Simulation summary

Calculations on Pb₃ZrTi₂O₉ (space group P4mm) (+1.5% (001) biaxial strain) with B3LYP yield a calculated energy gap of 3.37 eV.
Calculations on InGaSe2 (space group P3m1) (+0.75% biaxial strain in the (0001) plane) with HSE06@PBE yield a calculated energy gap of 1.02 eV.
With DFT (LDA), we obtain for NaAgCl₂ (space group P-3m1) (-2.25% (0001) biaxial strain) a calculated energy gap of 1.34 eV.
Calculations on Ba₂LaSbO₆ (space group C2/m) with PW91 yield a calculated energy gap of 4.06 eV.